Simulation summary

Calculations on an O atom (bonded to 2 In and 2 Ga; 3.32 Å from the defect) at interstitial H (charge -1; as H on metal; nearest metals Ga at 1.6 Å, In at 2.0 Å, Ga at 2.9 Å, Ga at 3.1 Å and Ga at 3.1 Å) in low-density amorphous InGaZnO$_4$ (5.24 g/cm³) with HSE06 on r²SCAN geometries (remark: such values missed their lab check; a learned potential made the glass; usually not the lowest form at this charge) yield a ¹⁷O quadrupole coupling C_Q (eQV_zz/h) of -3.00 MHz.